1. ZrTaSe4 in C2/m: r2SCAN+rVV10 plasma frequency ω$_{p}$ 3.43 eV, rms electron group velocity at E$_{F}$ 5.51 ×10⁵ m/s, ρ$_{0}$ × λ 23.6 ×10⁻¹⁶ Ω m², plasma frequency along the direction where it is lowest 1.16 eV, largest principal value of ω$_{p}$ 4.38 eV, ρλ along the most favorable axis 15.2 ×10⁻¹⁶ Ω m²
2. CaZn3V4O12 in P-1: r2SCAN+U m$_{e}$* 3.70 mₑ
3. orthorhombic Ga$_{2}$Pd$_{3}$Mg$_{3}$ in #63: r2SCAN CIELAB lightness L* 87, CIE a* -1, CIE b* 19, CIELAB chroma 19
4. orthorhombic AlTiSi in #63: r2SCAN reflectance at a wavelength of 450 nm 51 %, reflectance at a wavelength of 550 nm 51 %, reflectance at a wavelength of 633 nm 50 %, reflectance at a wavelength of 650 nm 50 %
5. trigonal SnHfCl$_{6}$ in #163: r2SCAN band gap E$_{g}$ neglecting spin-orbit coupling (r2SCAN) 3.46 eV
6. monoclinic ZnCuCa$_{3}$ in #12: r2SCAN absorption cross section per unit volume of a small sphere in water from 400 to 700 nm 48 μm²/μm³, absorption cross section per unit volume of a small sphere in water from 700 to 1350 nm 4.0 μm²/μm³
7. orthorhombic Pa$_{2}$NiO$_{6}$ in #58: HSE06 theoretical band gap E$_{g}$ 4.54 eV
8. tetragonal SnSr$_{5}$Si$_{2}$ in #140: r2SCAN average net Bader charge per Sr atom 1.28 e, average net Bader charge per Sn atom -2.58 e, average net Bader charge per Si atom -1.92 e